Calculated properties

With HSEsol, we obtain for Pt7Zn2 (space group P-31m) a density of electronic states g(E) within roughly 0.4 eV on either side of the Fermi level of 0.537 states/eV per atom.
With HSE, we obtain for a silicon-for-aluminum substitution (SiAl) (next to 8 Al, 2 Sc and 2 Ti) in ScTiAl6 (space group P4/mmm) (1/24 substitution) a density of electronic states g(E) within roughly 0.4 eV on either side of the Fermi level of 0.356 states/eV per atom.
Calculations on a neutral niobium vacancy defect (VNb) (site 2 of 3) in Nb7Pt (space group R-3m) (32-site supercell) with GGA-PBEsol yield a density of electronic states g(E) within roughly 0.4 eV on either side of the Fermi level of 0.877 states/eV per atom.
With rev-vdW-DF2, we obtain for Ta3Nb2W5 (space group P2/m) a density of electronic states g(E) within roughly 0.4 eV on either side of the Fermi level of 0.767 states/eV per atom.
With GGA-PBEsol, we obtain for a neutral nickel vacancy defect (VNi) in Ti2Ir9Ni (space group P4/mmm) (48-site supercell) a density of electronic states g(E) within roughly 0.4 eV on either side of the Fermi level of 0.920 states/eV per atom.
With HSE, we obtain for a neutral Ir vacancy in Ru3Ir2Cu2Al3 (space group P-1) (30-atom cell) a density of electronic states g(E) within roughly 0.4 eV on either side of the Fermi level of 0.571 states/eV per atom.
With HSE, we obtain for molybdenum hemicarbide (space group P-31m) a density of electronic states g(E) within roughly 0.4 eV on either side of the Fermi level of 0.542 states/eV per atom.
With GGA-PBEsol, we obtain for a neutral gallium vacancy defect (VGa) (13-fold site) in BaRhPd2Ga4 (space group R-3m) (32-site supercell) a density of electronic states g(E) within roughly 0.4 eV on either side of the Fermi level of 0.442 states/eV per atom.
Calculations on a neutral scandium vacancy defect (VSc) (14-fold site) in Sc5Sn2Sb (space group I4/mcm) (32-site supercell) with r2SCAN+SOC (remark: doubtful: the average over energy may be far from the value at the Fermi level itself, and can even change the other way) yield a density of electronic states g(E) within roughly 0.4 eV on either side of the Fermi level of 0.954 states/eV per atom.
Calculations on Ca2Ni4ZnP3 (space group C222) with optPBE-vdW yield a density of electronic states g(E) within roughly 0.4 eV on either side of the Fermi level of 0.539 states/eV per atom.
With rev-vdW-DF2, we obtain for Sn3TeSe3 (space group P21/m) a density of electronic states g(E) within roughly 0.4 eV on either side of the Fermi level of 0.387 states/eV per atom.
With DFT-LDA, we obtain for CaPd6Cu6 (space group C2/m) a density of electronic states g(E) within roughly 0.4 eV on either side of the Fermi level of 0.378 states/eV per atom.
Calculations on a niobium-for-silicon substitution (NbSi) in dizirconium silicide (space group I4/mcm) (1/8 substitution) with GGA-PBEsol yield a density of electronic states g(E) within roughly 0.4 eV on either side of the Fermi level of 0.739 states/eV per atom.
With r²SCAN, we obtain for HfMoSi (space group P31m) a density of electronic states g(E) within roughly 0.4 eV on either side of the Fermi level of 0.830 states/eV per atom.
With BLYP, we obtain for a neutral interstitial carbon atom (C_{i}) in Zr4NiS8 (space group C2/m) (26-site supercell) a density of electronic states g(E) within roughly 0.4 eV on either side of the Fermi level of 0.385 states/eV per atom.
With r2SCAN+D3(BJ)-ATM, we obtain for a neutral tellurium-on-calcium antisite (TeCa) in CaAg2TeSe4 (space group Imma) (32-site supercell) a density of electronic states g(E) within roughly 0.4 eV on either side of the Fermi level of 0.237 states/eV per atom.
With HSE, we obtain for Pb substituting for Ni in Ni (space group Fm-3m) (1 in 27) (remark: doubtful: the cells may be in different spin or electronic states, so their differences needn't come from the stated change) a density of electronic states g(E) within roughly 0.4 eV on either side of the Fermi level of 0.411 states/eV per atom, a near-EF spin polarization of -56.67 %, a net μ_spin per cell of 19.69 Bohr magnetons and a maximum spin magnetic moment on a single atom of 0.940 Bohr magnetons.
Calculations on a phosphorus-for-selenium substitution (PSe) in tricobalt tetraselenide (space group I41/amd) (1/16 substitution) with GGA-PBEsol yield a density of electronic states g(E) within roughly 0.4 eV on either side of the Fermi level of 0.666 states/eV per atom.
Calculations on a neutral hafnium-on-ruthenium antisite (HfRu) in HfRuNiSi2 (space group I-4m2) (25-site supercell) with GGA-PBEsol yield a density of electronic states g(E) within roughly 0.4 eV on either side of the Fermi level of 0.487 states/eV per atom.
With r2SCAN-L, we obtain for NbW3S7Se (space group Cm) a density of electronic states g(E) within roughly 0.4 eV on either side of the Fermi level of 0.287 states/eV per atom.
With r²SCAN, we obtain for a tantalum-for-tin substitution (TaSn) in Heusler MnCo2Sn (1/8 substitution) a density of electronic states g(E) within roughly 0.4 eV on either side of the Fermi level of 0.498 states/eV per atom, a near-EF spin polarization of 7.14 %, a net μ_spin per cell of 41.71 Bohr magnetons and a maximum spin magnetic moment on a single atom of 3.601 Bohr magnetons.
With HSE12s, we obtain for B20 nickel monosilicide (space group P213) a density of electronic states g(E) within roughly 0.4 eV on either side of the Fermi level of 0.241 states/eV per atom.
Calculations on a molybdenum-for-chromium substitution (MoCr) in La2Cr2C3 (space group C2/m) (1/8 substitution) with GGA-PBEsol yield a density of electronic states g(E) within roughly 0.4 eV on either side of the Fermi level of 0.663 states/eV per atom.
Calculations on a neutral magnesium vacancy defect (VMg) (4-fold site) in SrMg2Sn2 (space group P4/nmm) (30-site supercell) with GGA-PBEsol yield a density of electronic states g(E) within roughly 0.4 eV on either side of the Fermi level of 0.323 states/eV per atom.
With DFT-LDA, we obtain for a neutral molybdenum self-interstitial (Mo_{i}) in Mo2Ge3 (space group C2/m) (30-site supercell) a density of electronic states g(E) within roughly 0.4 eV on either side of the Fermi level of 0.510 states/eV per atom.
Calculations on Al substituting for Ga (next to 4 Cu, 9 Ga and 1 Sc) in ScCu5Ga7 (space group Cm) (1 in 14) with GGA-PBEsol yield a density of electronic states g(E) within roughly 0.4 eV on either side of the Fermi level of 0.266 states/eV per atom.
With HSE, we obtain for a scandium-for-niobium substitution (ScNb) (5-fold site) in Ba2Nb5O9 (space group P4/mmm) (1/10 substitution) a density of electronic states g(E) within roughly 0.4 eV on either side of the Fermi level of 0.155 states/eV per atom.
With DFT-LDA, we obtain for a neutral germanium vacancy defect (VGe) (site 2 of 4) in Ge4Bi3InTe10 (space group Pm) (36-site supercell) a density of electronic states g(E) within roughly 0.4 eV on either side of the Fermi level of 0.311 states/eV per atom.
Calculations on a neutral chromium-on-nickel antisite (CrNi) (site 2 of 3) in CrRh2Ni5 (space group Pbam) (32-site supercell) with r²SCAN yield a density of electronic states g(E) within roughly 0.4 eV on either side of the Fermi level of 1.346 states/eV per atom.
With DFT-LDA, we obtain for a neutral Sn vacancy (site 6 of 6) in Sn6Ge9Si (space group Cm) (32-atom cell) (remark: doubtful: a label or description may not fit the structure that was computed) a density of electronic states g(E) within roughly 0.4 eV on either side of the Fermi level of 0.227 states/eV per atom.
Calculations on Hf substituting for Y in YZnNiGe2 (space group I-4m2) (1 in 5) with optB88-vdW yield a density of electronic states g(E) within roughly 0.4 eV on either side of the Fermi level of 0.257 states/eV per atom.
With r²SCAN, we obtain for a neutral aluminum-on-indium antisite (AlIn) in InAlNSb (space group P3m1) (36-site supercell) a density of electronic states g(E) within roughly 0.4 eV on either side of the Fermi level of 0.212 states/eV per atom.